Simulation summary

Calculations on Ba<sub>2</sub>Na<sub>3</sub>NpO<sub>6</sub> (C2/m, no. 12) with r²SCAN shifted to the HSE06 gap yield a refractive index at 589 nm (nearly perpendicular to the ab plane) of 1.80, a refractive index at 589 nm (at 8° from a) of 1.86 and a refractive index at 589 nm (along b) of 1.89.
Calculations on C<sub>12</sub>H<sub>8</sub>Cl<sub>2</sub>MnN<sub>4</sub> (P2<sub>1</sub>/c, no. 14) with r²SCAN+rVV10 shifted to the HSE06 gap yield a refractive index at 589 nm (at 19° from a) of 1.60, a refractive index at 589 nm (along b) of 1.83 and a refractive index at 589 nm (at 19° from c) of 2.03.